DFT results

formula, space group, functional, mean atomic volume [Å3/atom]
orthorhombic Ti5Co6Cu, No. 71, GGA-PBEsol, 12.2
CaMg4Ge3, P4/mmm, PET-OMAD-S (machine-learned potential), 21.7